| crystal | symmetry | case | method | maximum first-shell bond length around tantalum [Å] | ε_⊥ (normal to the (001) plane) [%] |
|---|---|---|---|---|---|
| Sn2Ta2O7 | C2/m, No. 12 | +3% (001) biaxial strain | r²SCAN | 1.980 | -2.903 |